{"formula": "InBPSb", "sg": "R3m", "xc": "PET-OMat-S+D3(BJ) (machine-learned potential)", "E_f [eV per atom]": 0.1}